{"formula": "bare W(110) versus amorphous Si3N4 with 4.3 NH2 and 4.3 NH per nm²", "case": "initial uptake of Mo(CO)6 after the inhibitor pyrrole (100 Pa; a full layer wherever it stays), precursor at 10 Pa", "xc": "transition-state theory on r2SCAN+rVV10 (no better than guessing on published processes)", "remark": "this method missed its lab check on sticking probabilities; first steps on ideal surfaces, not a film's selectivity; one patch of a glass that a learned potential made; the slab has a lower form; this approach missed its lab check on selectivity; uptake on Si3N4 is rough; uptake on W(110) is rough", "log10 of the ratio of the uptake rate on W(110) to that on Si₃N₄ at 150 °C": -7.2, "log10 of the ratio of the uptake rate on W(110) to that on Si₃N₄ at 250 °C": -6.3, "log10 of the ratio of the uptake rate on W(110) to that on Si₃N₄ at 350 °C": -5.6}